First-principles data

formula	symmetry	case	theory	remark	net spin moment [μB/atom]
MnPdCoFe3	P3m1	-	vdW-DF2	-	2.3
SnNiRe	P-43m	-	PBEsol	-	0.1
NiPt5Co4	P2/m	-	PBEsol	-	1.0
CoFeCu8	Cmmm	-	r2SCAN	-	0.5
ZnCuIrCo	F-43m	-	LDA	-	0.5
NiAg9Ta2	P4/mmm	on the lattice of Ta2Pt9Ni	LDA	doubtful: a missing or small moment may come from starting with too little spin, or none	0.0
FeBe5	F-43m	-1.5% uniaxial strain along [001]	r2SCAN	-	0.3
Ga3Np	P4/mmm	+2.25% uniaxial strain along [110], other dimensions held	HSE06	not the ground state	0.0
VBaCl6	R-3	spins 120° spiral	LDA	-	0.0
Mn2PbMgTe4	R3m	on the lattice of MgHgMn2Te4	HSE06	-	1.2
Pt5Gd2Si2	P4/mmm	-	PBEsol+SOC	-	1.6
CsCl-type AlFe	-	+1% uniaxial strain along [110]	r2SCAN+SOC	-	0.4